First-principles data

Calculations on an O vacancy near the interface of amorphous Y2O3 on amorphous SiO2 (2.7 Å into the amorphous Y2O3 from interface 1, at a site bonded to 4 Y) with TASK (remark: one site in one model; a metastable level in HSE06; the defect moves or rebonds away from this site; a nearby site is lower; a lower state of another sort isn't counted; a lower structure may be missing; the same calculation in HSE06 missed its lab check) yield a (+2/+1) charge transition level above the a-Y2O3 VBM of 4.40 eV.